Computed values

Calculations on a Ca substitutional on La in TaLaSr2O6 in #14 (1-in-4 replacement) with PBEsol yield a cell spin magnetic moment of 1 μ_B and a maximum atom-resolved spin moment of 0.096 μ_B. With HSE06, we obtain for ZnBa2NSb in #11 a ρ of 5.492 g/cm^3, a mean distance to the closest neighbouring atom of 2.394 Å, an a of 7.391 Å, a lattice constant b of 4.370 Å, a lattice constant c of 9.415 Å and a cell angle beta (conventional cell) of 108.9 °. With HSE06, we obtain for a (100)-oriented surface of MoNb7 in #139 (6.9 Å thick film) a workfunction of 4.72 eV. Calculations on Fe4Ge in #87 with HSE12s yield a magnetic moment of 2.38 Bohr magnetons per atom. Calculations on a (110)-oriented surface of AlAgYLa in #216 (7.8 Å thick film) with HSE06 (remark: doubtful) yield an electronic DOS in a window of about ±0.2 eV centered on the Fermi energy of 0.481 states/eV per atom. With PBEsol+D3(BJ), we obtain for a neutral K interstitial in K2SrSnBr6 in R3 (30-atom cell, from the pure elements) (remark: doubtful: it includes the strain energy of another functional's geometry) a defect formation enthalpy ΔH_f of -0.61 eV. Calculations on a (010)-oriented surface of Al2Ga4Ca3 in #12 (4.4 Å thick film) with r²SCAN+SOC yield an electronic DOS in a window of about ±0.2 eV centered on the Fermi energy of 0.618 states/eV per atom. Calculations on a neutral Mg vacancy in MgRh4Al3 in P4/mmm (32-atom cell, from the pure elements) with PET-OMAD-S (machine-learned potential) yield a defect formation enthalpy ΔH_f of 2.35 eV. Calculations on neutral interstitial O in Au3Ba2Si in #25 (periodic cell with 24 atoms) with r2SCAN yield an electronic DOS in a window of about ±0.4 eV centered on the Fermi energy of 0.385 states/eV per atom. Calculations on a (001)-oriented surface of GaP in #136 (7.7 Å thick film) with TPSS yield an electron affinity of 3.94 eV. In experiments on GaP (F-43m), the electron affinity is 4 eV (300 K). With LDA, we obtain for a (110)-oriented surface of In2AgSbTe2 in #36 (13.7 Å thick film) (remark: doubtful: it includes the strain energy of another functional's geometry) a surface energy γ of 0.33 J/m^2. Calculations on a Ru substitutional on Rh in Cu5Pd2Rh in #69 (1-in-4 replacement) with MACE-MPA-0 (machine-learned potential) yield an energy of substitution of 0.99 eV. With PBEsol, we obtain for the (110) surface of FeCo2Pt3Ni2 in P4mm (3.8 Å film) an electronic DOS in a window of about ±0.2 eV centered on the Fermi energy of 1.318 states/eV per atom, a DOS spin polarization near E_F of -62.26 % and a maximum atom-resolved spin moment of 3.043 μ_B. With HSE06, we obtain for a neutral Te-on-Se antisite (site 1 of 2) in Zn6S2Se3Te in #115 (24-atom simulation cell, with respect to the elemental phases) a defect formation enthalpy ΔH_f of 0.70 eV. Calculations on a (11-20)-oriented surface of BiHgRbBr6 in #149 (3.7 Å thick film) with r2SCAN yield an ionization potential of 6.68 eV. With PBEsol, we obtain for Zn3Hg6TeS5Se3 in #8 (dopants on mutually distant sites) (remark: doubtful: the reference from which the result counts may be unsound) a pair binding energy (negative = bound) of -0.161 eV. Calculations on SnHfTe4 in #156 with r²SCAN+D3(BJ) yield an a of 4.040 Å and a lattice constant c of 13.67 Å. Calculations on a (110)-oriented surface of GaCu2Ti in #225 (4.2 Å thick film) with r²SCAN+D3(BJ)-ATM yield a surface energy γ of 1.94 J/m^2. Calculations on a (110)-oriented surface of InAuSb in #216 (11.8 Å thick film) with HSE06 yield an electronic DOS in a window of about ±0.2 eV centered on the Fermi energy of 0.427 states/eV per atom. Calculations on Al4Pt7Ni in #6 with TM yield a calculated band-gap energy of 0.00 eV. Calculations on a (010)-oriented surface of Ga2PSb in #8 (4.1 Å thick film) with r2SCAN yield an ionization potential of 5.35 eV. Calculations on Sn4TiHf7 in #12 with optB88-vdW yield an electronic DOS in a window of about ±0.4 eV centered on the Fermi energy of 0.706 states/eV per atom. With r2SCAN, we obtain for a neutral Pd vacancy in YPtPdIn in P63mc (32-atom cell) an electronic DOS in a window of about ±0.4 eV centered on the Fermi energy of 0.530 states/eV per atom. Calculations on a neutral C interstitial in MgLaPt in P31m (27-atom cell) with PBEsol yield an electronic DOS in a window of about ±0.4 eV centered on the Fermi energy of 0.655 states/eV per atom.